Calculated properties

rev-vdW-DF2 run on substitutional Si on the S site in freestanding 1T-HfS2 monolayer (remark: depends on the cell's size; one charge is never the lowest in HSE06 (negative U); such values missed their lab check) finished: transition level ε(1+/0) measured from the VBM = 1.27 eV, donor ionization energy (1+/0) = -0.05 eV, ε(+1/0) − E_vac = -5.25 eV
a collision-limit estimate on ωB97M-V//PBE0-D3(BJ) run on the gas-phase reaction Ru(CO)4(OH2) → Ru(CO)4 + H2O (remark: not checked against measurements; at the collision or kT/h limit) finished: upper bound on log10(k∞/s⁻¹) at 200 °C = 13.0, upper bound on log10(k∞/s⁻¹) at 300 °C = 13.1